DFT results

We ran DFT (PBEsol) on orthorhombic PtCuAl (space group Imma) and found that its crystallographic density D_x is 11.94 g/cc, its mean NN distance is 2.478 angstrom, its unit-cell edge length a is 4.695 angstrom, its unit-cell edge length b is 5.199 angstrom, its c-axis length is 6.509 angstrom and its Pt-site bond length averaged over the 16 nearest neighbours is 2.867 angstrom. We ran PBEsol+SOC on D019 Fe3Ga (magnetic ordering: UUD) and found that its magnetic moment is 0.3 μB per atom. We ran PBEsol+DMFT on rhombohedral LiRuO3 (space group R-3) and found that its largest persistent d-electron local moment in the paramagnet is 1.333 μ_B and its largest instantaneous d-electron local moment is 2.063 μ_B. When Ba2CoCuN (space group P4/mmm) is calculated with PET-OMat-S (machine-learned potential), the Hill shear modulus is 26.27 GPa, the Young's modulus E in the Hill approximation is 68.26 GPa, the elastic tensor component C11 is 98.26 GPa, the elastic tensor component C12 is 23.94 GPa, the elastic tensor component C13 is 17.73 GPa and the elastic tensor component C33 is 222.4 GPa. When Ba2CoB2O6 (space group R-3m) (+3.6% biaxial strain in the (0001) plane) is calculated with SCAN (remark: doubtful: the average over energy may be far from the value at the Fermi level itself, and can even change the other way), the near-Fermi-level density of states (DOS, window half-width ≈ 0.4 eV) is 0.248 states/eV per atom. When hexagonal Nb2Cu (space group P63/mmc) is calculated with optB86b-vdW, the near-Fermi-level density of states (DOS, window half-width ≈ 0.2 eV) is 0.921 states/eV per atom. We ran PET-OMAD-S+D3(BJ) (machine-learned potential) on rhombohedral YInSe3 (space group R3m) and found that its lowest zone-centre optic mode frequency (negative when imaginary) is 34.33 cm⁻¹. We ran PBEsol+DMFT on δ′-dititanium nitride and found that its largest persistent d-electron local moment in the paramagnet is 0.048 μ_B, its largest instantaneous d-electron local moment is 1.558 μ_B and its mass enhancement factor is 1.201. When monoclinic BaScAgSe3 (space group P21/m) ((001) biaxial strain, ε = -1.6%) is calculated with r2SCAN meta-GGA, the CBM effective mass is 0.53 m_0. We ran WC on Ga7P2As3Sb2 (space group Cm) (remark: doubtful: the gap is so narrow that the bands may be crossed or inverted) and found that its theoretical energy band gap is 0.1 eV. We ran r2SCAN meta-GGA on CaCu3PdZn2 (space group Fmm2) (+0.8% biaxial strain in the (001) plane) and found that its longest center-to-vertex distance in the Pd coordination polyhedron is 3.051 angstrom and its strain along the (001) plane normal is -0.778 %. When monoclinic Rb2InGaAs2O (space group Cm) is calculated with WC (remark: doubtful), the hole effective mass (harmonic mean over directions) is 0.310 m_0. When vacancy-ordered double perovskite Rb2SeBr6 is calculated with PET-OMAD-S (machine-learned potential), the volume per atom is 32 Å3/atom. When Cs2NiF4 (space group I4/mmm) is calculated with r2SCAN meta-GGA, the CBM effective mass is 8.04 m_0. When triclinic C20H28O4 (space group P-1) is calculated with SCC-DFTB+LJ (tight binding), the theoretical energy band gap is 3.5 eV. We ran r2SCAN meta-GGA on tetragonal YSc2Pd3 (space group P4/mmm) ((001) biaxial strain, ε = -0.8%) and found that its near-Fermi-level density of states (DOS, window half-width ≈ 0.2 eV) is 0.607 states/eV per atom and its average in-plane stress (σ_xx + σ_yy)/2 (tensile > 0) is -1.537 GPa. When hexagonal BaHSeI (space group P63mc) is calculated with SevenNet-0 (machine-learned potential), the volume per atom is 37 Å3/atom. When tetragonal YAlO2S (space group P4mm) is calculated with DFT (PBEsol), the θ_D from elastic constants is 553.6 K. We ran GFN1-xTB (tight binding) on hexagonal close-packed ruthenium metal ((0001) biaxial strain, ε = -1.6%) (remark: without LO-TO splitting) and found that its highest-frequency Γ mode without LO–TO splitting is 195 cm⁻¹. We ran PET-OMat-S (machine-learned potential) on La3RuSn (space group Fmmm) and found that its bulk modulus K is 49 GPa. We ran DFT (PBEsol) on Mg2Hg2ZnSe5 (space group Imm2) and found that its ΔE_f is -0.7 eV/atom. We ran QSGW on GeCO4 (space group I-4) and found that its theoretical energy band gap is 9.3 eV. When MnFe2Ni8 (space group C2/m) is calculated with MEAM (force field), the volume per atom is 11 Å3/atom. When monoclinic Hf2Mn (space group C2/m) is calculated with DFT (PBEsol), the θ_D from elastic constants is 221.7 K. When orthorhombic CaZn (space group Pnma) is calculated with HISS, the theoretical energy band gap is 0.0 eV. We ran AK13 on orthorhombic SrCuInS3 (space group Cmcm) and found that its CBM effective mass is 0.51 m_0. We ran r2SCAN meta-GGA on rhombohedral Mn6Te5S (space group R3) (uniaxial [11-20] strain of +1.6%) and found that its volume per atom is 23 Å3/atom. We ran DFT (PBEsol) on hexagonal Ti2N2Se (space group P63/mmc) and found that its elastic tensor component C33 is 237.9 GPa, its elastic tensor component C44 is 71.06 GPa, its ν (Hill average) is 0.323, its longitudinal sound speed in the polycrystalline material is 6.874 km s⁻¹, its isotropic aggregate V_S is 3.516 km s⁻¹ and its θ_D from elastic constants is 505.1 K. We ran PBEsol+SOC on tetragonal URh2Ge2 (space group I4/mmm) (uniaxial [100] strain of +0.8%) and found that its near-Fermi-level density of states (DOS, window half-width ≈ 0.4 eV) is 1.383 states/eV per atom, its max. atomic spin moment m_s is 1.595 μ_B and its largest single-atom μ_orb (magnitude) is 2.672 μ_B. We ran DFT-LDA on tetragonal RuNi3Al4 (space group P4/mmm) and found that its near-Fermi-level density of states (DOS, window half-width ≈ 0.2 eV) is 0.464 states/eV per atom. We ran r2SCAN meta-GGA on rhombohedral V3Mo2 (space group R-3m) (uniaxial [11-20] strain of +1.5%) and found that its average transverse strain is -0.586 %. When an ultrathin sheet of Pb2SeTe is calculated with GW (G₀W₀@PBE) (remark: doubtful: differences from other cells or methods may come from unequal k-meshes, smearings or other settings), the theoretical direct band gap is 1.425 eV.